Sc2CS in R-3m, No. 166 by Boltzmann equation in r2SCAN (remark: without scattering by electrons) -> lattice thermal conductivity anisotropy ratio κ_max/κ_min at 300 K (BTE, r2SCAN) 1.22, lattice thermal conductivity along the least conductive direction at 300 K (BTE, r2SCAN) 15.49 W/m·K, r²SCAN-calculated mean κph at 300 K 17.72 W/m·K
ordered Hg0.5Cd0.5O in C2/m, No. 12 by Boltzmann equation in r2SCAN+rVV10 -> lattice thermal conductivity anisotropy ratio κ_max/κ_min at 300 K (BTE, r2SCAN) 2.26, lattice thermal conductivity along the least conductive direction at 300 K (BTE, r2SCAN) 5.59 W/m·K, mean phonon Γ/ω (r2SCAN+vdW, 300 K) 2.5 %, orientation-averaged phonon thermal conductivity at 300 K from r²SCAN Boltzmann transport calculations 8.95 W/m·K
Mn3TeO6 (trimanganese tellurate) in R-3, No. 148 by Boltzmann equation in r2SCAN (remark: without scattering by spins) -> lattice thermal conductivity anisotropy ratio κ_max/κ_min at 300 K (BTE, r2SCAN) 1.19, lattice thermal conductivity along the least conductive direction at 300 K (BTE, r2SCAN) 2.99 W/m·K, orientation-averaged phonon thermal conductivity at 300 K from r²SCAN Boltzmann transport calculations 3.38 W/m·K
ordered Mg0.4Zn0.6Se0.2S0.8 in I-4m2, No. 119 by Boltzmann equation in r2SCAN -> lattice thermal conductivity anisotropy ratio κ_max/κ_min at 300 K (BTE, r2SCAN) 1.79, lattice thermal conductivity along the least conductive direction at 300 K (BTE, r2SCAN) 8.68 W/m·K, mean relative phonon linewidth at 300 K (r2SCAN) 1.3 %, orientation-averaged phonon thermal conductivity at 300 K from r²SCAN Boltzmann transport calculations 13.28 W/m·K
Cu2HgSnSeS3 in Cm, No. 8 by Boltzmann equation in r2SCAN (remark: without scattering by electrons) -> lattice thermal conductivity anisotropy ratio κ_max/κ_min at 300 K (BTE, r2SCAN) 1.42, lattice thermal conductivity along the least conductive direction at 300 K (BTE, r2SCAN) 1.38 W/m·K, r²SCAN-calculated mean κph at 300 K 1.68 W/m·K
BiMnS2Cl in Pnma, No. 62 by Boltzmann equation in r2SCAN (remark: without scattering by spins) -> lattice thermal conductivity anisotropy ratio κ_max/κ_min at 300 K (BTE, r2SCAN) 2.21, lattice thermal conductivity along the least conductive direction at 300 K (BTE, r2SCAN) 0.92 W/m·K, r²SCAN-calculated mean κph at 300 K 1.39 W/m·K
Cu2ZnSiSe4 (copper zinc silicon selenide) in I-42m, No. 121 by Boltzmann equation in r2SCAN+rVV10 -> lattice thermal conductivity anisotropy ratio κ_max/κ_min at 300 K (BTE, r2SCAN) 1.10, lattice thermal conductivity along the least conductive direction at 300 K (BTE, r2SCAN) 5.61 W/m·K, mean phonon Γ/ω (r2SCAN+vdW, 300 K) 2.1 %, orientation-averaged phonon thermal conductivity at 300 K from r²SCAN Boltzmann transport calculations 6.00 W/m·K
ordered ZnGe0.5Si0.5As2 in I-4, No. 82 by Boltzmann equation in r2SCAN -> lattice thermal conductivity anisotropy ratio κ_max/κ_min at 300 K (BTE, r2SCAN) 1.01, lattice thermal conductivity along the least conductive direction at 300 K (BTE, r2SCAN) 19.18 W/m·K, mean relative phonon linewidth at 300 K (r2SCAN) 0.5 %, orientation-averaged phonon thermal conductivity at 300 K from r²SCAN Boltzmann transport calculations 19.34 W/m·K
ordered PbHf0.25Ti0.75O3 in I4mm, No. 107 by Boltzmann equation in r2SCAN -> lattice thermal conductivity anisotropy ratio κ_max/κ_min at 300 K (BTE, r2SCAN) 1.51, lattice thermal conductivity along the least conductive direction at 300 K (BTE, r2SCAN) 1.52 W/m·K, r2SCAN BTE mode-averaged phonon linewidth normalized by frequency at 300 K 5.30 %, r²SCAN-calculated mean κph at 300 K 2.04 W/m·K
Hf3PtN in Cmcm by Boltzmann equation in r2SCAN (remark: without scattering by electrons; metallic, and in good metals electrons carry most of the heat; the lattice part leaves out scattering by electrons, so may be too high) -> lattice thermal conductivity anisotropy ratio κ_max/κ_min at 300 K (BTE, r2SCAN) 1.68, lattice thermal conductivity along the least conductive direction at 300 K (BTE, r2SCAN) 4.16 W/m·K, orientation-averaged phonon thermal conductivity at 300 K from r²SCAN Boltzmann transport calculations 5.87 W/m·K, average lattice thermal conductivity at 300 K for a grain size of 20 nm (r2SCAN) 2.56 W/m·K
CuIn2PS2 in I-4m2 by Boltzmann equation in r2SCAN+rVV10 -> lattice thermal conductivity anisotropy ratio κ_max/κ_min at 300 K (BTE, r2SCAN) 1.54, lattice thermal conductivity along the least conductive direction at 300 K (BTE, r2SCAN) 6.46 W/m·K, mean phonon Γ/ω (r2SCAN+vdW, 300 K) 1.6 %, orientation-averaged phonon thermal conductivity at 300 K from r²SCAN Boltzmann transport calculations 8.76 W/m·K
ordered HgGeAs0.5P1.5 in C2, No. 5 by Boltzmann equation in r2SCAN (remark: without scattering by electrons) -> lattice thermal conductivity anisotropy ratio κ_max/κ_min at 300 K (BTE, r2SCAN) 1.11, lattice thermal conductivity along the least conductive direction at 300 K (BTE, r2SCAN) 1.88 W/m·K, r²SCAN-calculated mean κph at 300 K 2 W/m·K
MnCr2S4 (manganese thiochromite) in C2/m, No. 12 by Boltzmann equation in r2SCAN (remark: without scattering by spins) -> lattice thermal conductivity anisotropy ratio κ_max/κ_min at 300 K (BTE, r2SCAN) 2.48, lattice thermal conductivity along the least conductive direction at 300 K (BTE, r2SCAN) 3.48 W/m·K, orientation-averaged phonon thermal conductivity at 300 K from r²SCAN Boltzmann transport calculations 5.85 W/m·K
GdInO3 in P63cm by Boltzmann equation in r2SCAN (remark: without scattering by spins) -> lattice thermal conductivity anisotropy ratio κ_max/κ_min at 300 K (BTE, r2SCAN) 1.14, lattice thermal conductivity along the least conductive direction at 300 K (BTE, r2SCAN) 11.65 W/m·K, orientation-averaged phonon thermal conductivity at 300 K from r²SCAN Boltzmann transport calculations 12.18 W/m·K, average lattice thermal conductivity at 300 K for a grain size of 20 nm (r2SCAN) 3.08 W/m·K
Gd3AlO in Pm-3m by Boltzmann equation in r2SCAN (remark: without scattering by electrons or spins; metallic, and in good metals electrons carry most of the heat; the lattice part leaves out scattering by electrons, so may be too high) -> lattice thermal conductivity anisotropy ratio κ_max/κ_min at 300 K (BTE, r2SCAN) 1.00, lattice thermal conductivity along the least conductive direction at 300 K (BTE, r2SCAN) 7.31 W/m·K, orientation-averaged phonon thermal conductivity at 300 K from r²SCAN Boltzmann transport calculations 7.31 W/m·K
TlPm3Te2 in C2/c, No. 15 by Boltzmann equation in r2SCAN+rVV10 (remark: without scattering by electrons; metallic, and in good metals electrons carry most of the heat; the lattice part leaves out scattering by electrons, so may be too high) -> lattice thermal conductivity anisotropy ratio κ_max/κ_min at 300 K (BTE, r2SCAN) 1.34, lattice thermal conductivity along the least conductive direction at 300 K (BTE, r2SCAN) 10.57 W/m·K, direction-averaged lattice thermal conductivity κL at 300 K from dispersion-corrected r2SCAN 12.2 W/m·K
ordered Mg0.2Zn0.8Se in P3m1, No. 156 by Boltzmann equation in r2SCAN+rVV10 -> lattice thermal conductivity anisotropy ratio κ_max/κ_min at 300 K (BTE, r2SCAN) 1.56, lattice thermal conductivity along the least conductive direction at 300 K (BTE, r2SCAN) 8.97 W/m·K, r2SCAN BTE mode-averaged phonon linewidth normalized by frequency at 300 K 0.92 %, orientation-averaged phonon thermal conductivity at 300 K from r²SCAN Boltzmann transport calculations 12.29 W/m·K
Cu2GaS3 in Cc, No. 9 by Boltzmann equation in r2SCAN (remark: without scattering by electrons; metallic, and in good metals electrons carry most of the heat; the lattice part leaves out scattering by electrons, so may be too high) -> lattice thermal conductivity anisotropy ratio κ_max/κ_min at 300 K (BTE, r2SCAN) 1.15, lattice thermal conductivity along the least conductive direction at 300 K (BTE, r2SCAN) 16.20 W/m·K, orientation-averaged phonon thermal conductivity at 300 K from r²SCAN Boltzmann transport calculations 16.99 W/m·K
Al8BiAs7 in F-43m, No. 216 by Boltzmann equation in r2SCAN -> lattice thermal conductivity anisotropy ratio κ_max/κ_min at 300 K (BTE, r2SCAN) 1.00, lattice thermal conductivity along the least conductive direction at 300 K (BTE, r2SCAN) 37.71 W/m·K, r2SCAN BTE mode-averaged phonon linewidth normalized by frequency at 300 K 0.30 %, orientation-averaged phonon thermal conductivity at 300 K from r²SCAN Boltzmann transport calculations 37.71 W/m·K, average lattice thermal conductivity at 300 K for a grain size of 20 nm (r2SCAN) 5.44 W/m·K
Al2GeTe in I-42d, No. 122 by Boltzmann equation in r2SCAN+rVV10 -> lattice thermal conductivity anisotropy ratio κ_max/κ_min at 300 K (BTE, r2SCAN) 1.11, lattice thermal conductivity along the least conductive direction at 300 K (BTE, r2SCAN) 21.68 W/m·K, mean phonon Γ/ω (r2SCAN+vdW, 300 K) 0.7 %, orientation-averaged phonon thermal conductivity at 300 K from r²SCAN Boltzmann transport calculations 23.31 W/m·K
CuGePS in R3m, No. 160 by Boltzmann equation in r2SCAN (remark: without scattering by electrons) -> lattice thermal conductivity anisotropy ratio κ_max/κ_min at 300 K (BTE, r2SCAN) 1.14, lattice thermal conductivity along the least conductive direction at 300 K (BTE, r2SCAN) 17.11 W/m·K, r²SCAN-calculated mean κph at 300 K 18.7 W/m·K
Mo2TcSe4 in P-1, No. 2 by Boltzmann equation in r2SCAN+rVV10 (remark: without scattering by electrons; metallic, and in good metals electrons carry most of the heat; the lattice part leaves out scattering by electrons, so may be too high) -> lattice thermal conductivity anisotropy ratio κ_max/κ_min at 300 K (BTE, r2SCAN) 1.21, lattice thermal conductivity along the least conductive direction at 300 K (BTE, r2SCAN) 6.37 W/m·K, direction-averaged lattice thermal conductivity κL at 300 K from dispersion-corrected r2SCAN 7.01 W/m·K
ordered MgTe0.5Se0.5 in R3m, No. 160 by Boltzmann equation in r2SCAN+rVV10 -> lattice thermal conductivity anisotropy ratio κ_max/κ_min at 300 K (BTE, r2SCAN) 1.25, lattice thermal conductivity along the least conductive direction at 300 K (BTE, r2SCAN) 10.34 W/m·K, mean phonon Γ/ω (r2SCAN+vdW, 300 K) 0.8 %, orientation-averaged phonon thermal conductivity at 300 K from r²SCAN Boltzmann transport calculations 12.09 W/m·K
B20 ruthenium monosilicide by Boltzmann equation in r2SCAN -> lattice thermal conductivity anisotropy ratio κ_max/κ_min at 300 K (BTE, r2SCAN) 1.00, lattice thermal conductivity along the least conductive direction at 300 K (BTE, r2SCAN) 15.96 W/m·K, mean relative phonon linewidth at 300 K (r2SCAN) 0.7 %, orientation-averaged phonon thermal conductivity at 300 K from r²SCAN Boltzmann transport calculations 15.96 W/m·K